DFT results

With PBEsol, we obtain for a (110) film of Y3Pt2Ni (about 12 Å thick ({110} on the underlying cubic axes)) a DOS within ~0.2 eV of EF of 0.663 states/eV per atom. With rev-vdW-DF2, we obtain for a (110) slab of LaPt intermetallic [Fm-3m, no. 225] (t_film = 4.2 Å) a DOS within ~0.2 eV of EF of 0.914 states/eV per atom. Calculations on a (010) slab of calcium iridium oxide (CaIrO4) [P2_1/c, no. 14] (t_film = 10.3 Å) with LDA yield a DOS within ~0.2 eV of EF of 0.839 states/eV per atom, a spin polarization near the Fermi level of -5.03 % and a largest atomic spin magnetic moment of 0.192 μB. Calculations on a sheet of MnSbTe [P3m1] (3 layers) with r2SCAN+rVV10 yield a DOS within ~0.2 eV of EF of 0.463 states/eV per atom, a spin polarization near the Fermi level of -0.87 % and a largest atomic spin magnetic moment of 3.445 μB. With HSEsol, we obtain for a (100) slab of Au3Sn4 intermetallic [C2/m, no. 12] (t_film = 3.8 Å) a DOS within ~0.2 eV of EF of 0.545 states/eV per atom. Calculations on neodymium cobalt arsenide (NdCo2As2) [I4/mmm, no. 139] with HSE06 yield a DOS within ~0.2 eV of EF of 0.277 states/eV per atom, a spin polarization near the Fermi level of -17.04 % and a largest atomic spin magnetic moment of 2.830 μB. With LDA, we obtain for a (100) slab of YAu2Al2 intermetallic [I4/mmm, no. 139] (t_film = 4.1 Å) a DOS within ~0.2 eV of EF of 1.153 states/eV per atom. Calculations on Co8Al intermetallic [I4/mmm, no. 139] with r2SCAN yield a DOS within ~0.2 eV of EF of 0.605 states/eV per atom, a spin polarization near the Fermi level of -53.02 % and a largest atomic spin magnetic moment of 1.834 μB. Calculations on Ga2Sn2Bi intermetallic [P4/mbm, no. 127] with HSE06 yield a DOS within ~0.2 eV of EF of 0.441 states/eV per atom. Calculations on a (010)-oriented ordered TiNiGe0.5Si0.5 surface [Pmc2_1, no. 26] (t_film = 14.0 Å) with r2SCAN+rVV10 yield a DOS within ~0.2 eV of EF of 0.605 states/eV per atom. Calculations on a (100) slab of Fe5Ir intermetallic [Cmmm, no. 65] (t_film = 4.0 Å) with HISS yield a DOS within ~0.2 eV of EF of 0.295 states/eV per atom, a spin polarization near the Fermi level of -0.05 % and a largest atomic spin magnetic moment of 3.285 μB. Calculations on a (110) slab of Sr2Sn2Bi intermetallic [Cmmm, no. 65] (t_film = 4.4 Å) with HSE06 yield a DOS within ~0.2 eV of EF of 0.951 states/eV per atom. Calculations on a (10-10) slab of TiPdAl intermetallic [P6_3/mmc, no. 194] (t_film = 3.8 Å) with PBEsol yield a DOS within ~0.2 eV of EF of 1.416 states/eV per atom. With PBEsol, we obtain for a (10-10) thin film of strontium platinum copper silicide (SrPt2CuSi2) (approximately 11 Å thick, indexed in the ordered unit cell, with Ni on the outermost Pt sites) (remark: doubtful) a DOS within ~0.2 eV of EF of 0.393 states/eV per atom. With PBEsol, we obtain for CrRh intermetallic [P4/mmm, no. 123] a DOS within ~0.2 eV of EF of 0.877 states/eV per atom, an average vF of 4.323 10⁵ m/s, a G_VRH of 168.5 GPa, a Young's modulus E in the Hill approximation of 423.8 GPa, an elastic stiffness constant C11 of 602.6 GPa and an elastic stiffness constant C12 of 82.47 GPa. With HSE06, we obtain for YSc2PtGa3Ge2 [Amm2] a DOS within ~0.2 eV of EF of 0.363 states/eV per atom.